Within r²SCAN+rVV10, Ag2Br4Zn in No. 227 is found to have a rise of pressure for each kelvin at fixed volume and 300 K by r2SCAN of 1.92 MPa/K.